DFT results

[HSE06] GaMoHf (I4mm): E_f = -0.21 eV/atom
[OFR2] IrAl3 (P2/c): E_f = -0.49 eV/atom
[vdW-DF-C09] W2S3Te (Imm2) (remark: doubtful: it includes the strain energy of another functional's geometry): E_f = -0.75 eV/atom
[PBEsol] InBiPb2S5 (Cmc21): E_f = -0.52 eV/atom